{"formula": "Zn₂P₂S₇", "sg": "C2", "xc": "r2SCAN", "optical dielectric constant": 5.31, "ionic part of the relative permittivity": 2.95, "refr. index": 2.31, "optical anisotropy Δn": 0.142, "R (below E_g)": 0.156, "α_el [Å³ per formula unit]": 33.6}
{"formula": "ScInSe₃", "sg": "Cmc2₁", "xc": "HSE06", "optical dielectric constant": 7.53, "refr. index": 2.74, "optical anisotropy Δn": 0.520, "R (below E_g)": 0.217, "α_el [Å³ per formula unit]": 20.9}
{"formula": "CoSeO₄·5H₂O", "sg": "P-1", "xc": "r²SCAN+U+rVV10 and HSE06", "optical dielectric constant": 2.45, "ionic part of the relative permittivity": 2.93, "refr. index": 1.56, "optical anisotropy Δn": 0.025, "R (below E_g)": 0.049, "α_el [Å³ per formula unit]": 14.4}
{"formula": "BaSm₂Ti₃O₁₀", "sg": "Cmcm", "xc": "r2SCAN", "remark": "has imaginary modes", "optical dielectric constant": 4.93, "refr. index": 2.22, "optical anisotropy Δn": 0.095, "R (below E_g)": 0.143, "α_el [Å³ per formula unit]": 28.0, "largest ω_LO among the polar modes [cm⁻¹]": 878}